{"formula": "Sr1.5Ba0.5Ti6O13", "sg": "C2/m, #12", "case": "disordered solid solution", "xc": "r²SCAN+U", "enthalpy of mixing [meV per atom]": 0.4, "regular-solution interaction parameter [eV per shared site]": 0.020, "net spin magnetic moment per atom [μB per atom]": 0.00, "density [g/cm³]": 4.40, "volume expansion relative to Vegard's rule [%]": 0.0}
{"formula": "ZrSi1.5Ge0.5", "sg": "Cmcm, #63", "case": "disordered solid solution", "xc": "r2SCAN", "enthalpy of mixing [meV per atom]": 8.3, "regular-solution interaction parameter [eV per shared site]": 0.066, "density [g/cm³]": 5.49, "volume expansion relative to Vegard's rule [%]": 0.0}